Calculated properties

crystal & space group & case & method & remark & result \\
\hline
bcc Fe & - & substitutional Ta, 1 out of 32 & OFR2 & - & density of states within about 0.4 eV of the Fermi level 0.976 states/eV per atom; spin polarisation near the Fermi level 5.01 %; net spin moment of the cell 69.98 μB; largest spin moment on one atom 2.475 μB \\
Sn$_2$Rh$_3$Y & P6mm, No. 183 & neutral Rh vacancy, 36 atoms per supercell & PBEsol & - & density of states within about 0.4 eV of the Fermi level 0.360 states/eV per atom \\
ZnSc$_3$O & P6$_3$/m, No. 176 & - & HISS & - & density of states within about 0.4 eV of the Fermi level 0.633 states/eV per atom \\
Ca4Cu3Zn & Pmm2 & neutral C interstitial, 32-atom cell & rev-vdW-DF2 & - & density of states within about 0.4 eV of the Fermi level 0.580 states/eV per atom \\
NiPdMg$_2$ & P4/mmm, No. 123 & Co on the Ni site, x_Co = 12.5% & HSE06 & - & density of states within about 0.4 eV of the Fermi level 0.309 states/eV per atom \\
W$_2$TaTi & P4mm, No. 99 & - & PBEsol & - & density of states within about 0.4 eV of the Fermi level 1.089 states/eV per atom \\
Ag$_2$PdMg$_4$ & R$\bar{3}$m, No. 166 & neutral Mg on the Pd site, 28 atoms per supercell & optB88-vdW & - & density of states within about 0.4 eV of the Fermi level 0.302 states/eV per atom \\
ScTe & P6$_3$/mmc, No. 194 & Se on the Te site (site 2 of 2), 1 out of 16 & HSE06 & - & density of states within about 0.4 eV of the Fermi level 0.472 states/eV per atom \\
Cu$_7$Co & P4/mmm, No. 123 & Mn on the Co site, 1 out of 4 & r2SCAN & - & density of states within about 0.4 eV of the Fermi level 0.373 states/eV per atom; spin polarisation near the Fermi level -24.51 %; net spin moment of the cell 9.322 μB; largest spin moment on one atom 3.928 μB \\
Al$_2$Ti & I4$_1$/amd, No. 141 & Ni on the Ti site, 1 out of 8 & HSE06 & - & density of states within about 0.4 eV of the Fermi level 0.319 states/eV per atom \\
Cr$_2$Mo & P6$_3$/mmc, No. 194 & - & HSE06 & - & density of states within about 0.4 eV of the Fermi level 0.817 states/eV per atom \\
TiZrTe$_4$ & P2/m, No. 10 & Bi on the Zr site, 1 out of 4 & vdW-DF3-opt1 & - & density of states within about 0.4 eV of the Fermi level 0.385 states/eV per atom \\
Ga$_2$Zn$_6$Y & P4/mmm, No. 123 & neutral Y vacancy, 36 atoms per supercell & r2SCAN+rVV10 & doubtful & density of states within about 0.4 eV of the Fermi level 0.242 states/eV per atom \\
L12 Rh$_3$Ta & - & vanadium on the Rh site, 1 out of 24 & rMS-RPBEl & - & density of states within about 0.4 eV of the Fermi level 0.534 states/eV per atom; spin polarisation near the Fermi level 2.61 %; net spin moment of the cell 1.065 μB; largest spin moment on one atom 0.964 μB \\
Ga$_2$Ti$_6$C & Fm$\bar{3}$m, No. 225 & Si on the Ga site, 1 out of 8 & PBEsol & - & density of states within about 0.4 eV of the Fermi level 1.068 states/eV per atom; largest spin moment on one atom 0.138 μB \\
Co2FeSi & Fm-3m & Pd substituting for Fe, 1 in 8 & PBEsol & doubtful & density of states within about 0.4 eV of the Fermi level 0.918 states/eV per atom; net spin moment of the cell 37.61 μB \\